First-principles data

## α-Al₂O₃, C_Al–C_Al complex, charge +3, spin 1/2, about C1 symmetry, nucleus: Al with 5 O at 1.82 to 1.99 Å, 1.99 Å from the atom with the most spin
DD-PBE0 on HSE06 geometries results
quadrupole coupling eQVzz/h of ²⁷Al: 8.18 MHz
net spin on the atom (in its Voronoi cell): -0.006 electrons

## wurtzite AlN (space group P6₃mc), Zn_Al–Ti_Al complex, charge -1, spin 1/2, about Cs symmetry, nucleus: Al with 4 N at 1.87 to 1.91 Å, 3.19 Å from the atom with the most spin, mean of 2 alike
DD-PBE0 on HSE06 geometries results
quadrupole coupling eQVzz/h of ²⁷Al: -2.85 MHz
net spin on the atom (in its Voronoi cell): 0.006 electrons